Computed values

When a 2D sheet of TaWMo2Se8 is calculated with DFT-PBE, the WF is 5.3 eV.

We ran DFT (r2SCAN) on a 2D sheet of GaSbTe3 and found that its WF is 5.1 eV.

We ran DFT (LDA) on a 2D sheet of Ta3NbS8 (biaxially strained in plane by +3%) and found that its WF is 6.3 eV.

We ran DFT-PBEsol on a sheet of Nb3SnS8 and found that its WF is 5.5 eV.

We ran DFT-PBEsol on a 2D sheet of NbTe2 (niobium ditelluride) and found that its WF is 5.1 eV.

We ran DFT-PBEsol on a 2D sheet of V2Se3Te (biaxially strained in plane by -1.2%) (remark: doubtful) and found that its WF is 5.0 eV.

We ran DFT-PBE on a sheet of WNBr (remark: doubtful) and found that its WF is 5.2 eV.

We ran BLYP on a sheet of VMoTe4 (remark: doubtful) and found that its WF is 4.5 eV.

We ran DFT-PBEsol on a 2D sheet of Sc2Sn2S5 (in the unit cell of Sc2Ge2S5) and found that its WF is 5.9 eV.

When a 2D sheet of NbMoS3Se (biaxially strained in plane by +1%) is calculated with AM05 (remark: doubtful), the WF is 5.9 eV.

We ran DFT-PBEsol on a sheet of FeSe (-1% biaxial strain in its plane) (remark: doubtful) and found that its WF is 4.3 eV.

When a 2D sheet of HfTaSn2S8 (biaxially strained in plane by +0.75%) is calculated with DFT-PBEsol, the WF is 5.7 eV.

When a 2D sheet of MoReS2Se2 (biaxially strained in plane by +0.5%) is calculated with PBE+SOC (remark: doubtful), the WF is 4.7 eV.

We ran DFT-PBE on a 2D sheet of Zr2SSe2Te (biaxially strained in plane by +1%) and found that its WF is 5.1 eV.

We ran DFT-PBEsol on a 2D sheet of NbMoTe4 (biaxially strained in plane by +4%) and found that its WF is 5.2 eV.

We ran DFT (LDA) on a 2D sheet of HfZrMoSe6 and found that its WF is 5.5 eV.

We ran DFT (r2SCAN) on a 2D sheet of MoSe2 (molybdenum diselenide) (biaxially strained in plane by -1.5%) and found that its WF is 5.2 eV.

We ran DFT (r2SCAN) on a 2D sheet of Y2C2IBr (remark: doubtful) and found that its WF is 4.5 eV.

We ran DFT-PBEsol on a 2D sheet of TiPBr and found that its WF is 5.4 eV.

When a sheet of In2Te3 (on the lattice of Sb2Te3) is calculated with DFT (LDA), the WF is 5.6 eV.

We ran DFT (r2SCAN) on a 2D sheet of TaRe2S5Se (uniaxial ΔL/L0 = +1.2% along the in-plane direction orthogonal to a shortest lattice vector) (remark: doubtful) and found that its WF is 4.8 eV.

We ran DFT-PBEsol on a 2D sheet of TiFeCl6 and found that its WF is 5.7 eV.

We ran DFT-PBE on a 2D sheet of TaMoSe4 and found that its WF is 5.4 eV.

We ran PW91 on a sheet of TiSe2 (-1.2% biaxial strain in its plane) and found that its WF is 5.4 eV.

When a 2D sheet of WMoS4 is calculated with DFT-PBE, the WF is 5.8 eV.

We ran DFT (r2SCAN) on a sheet of YZrCl2 (remark: doubtful) and found that its WF is 4.9 eV.

When a 2D sheet of NbSe2 (niobium diselenide) (biaxially strained in plane by -1.5%) is calculated with DFT (LDA), the WF is 5.8 eV.

When a 2D sheet of NbSeTe is calculated with DFT-PBE (remark: doubtful), the WF is 5.3 eV.

We ran DFT (LDA) on a 2D sheet of TaNbMo2Se8 (uniaxial ΔL/L0 = +1.5% along the in-plane direction orthogonal to a shortest lattice vector) and found that its WF is 5.7 eV.

When a 2D sheet of NbWS4 (in the unit cell of NbWSe4) is calculated with PBE+SOC, the WF is 6.0 eV.

When a sheet of VS2 (+3% uniaxial strain in its plane, at right angles to a shortest lattice vector) is calculated with DFT (r2SCAN), the WF is 5.7 eV.

When a 2D sheet of SbVSe4 (uniaxial ΔL/L0 = -1.6% along the in-plane direction orthogonal to a shortest lattice vector) is calculated with DFT-PBE, the WF is 5.3 eV.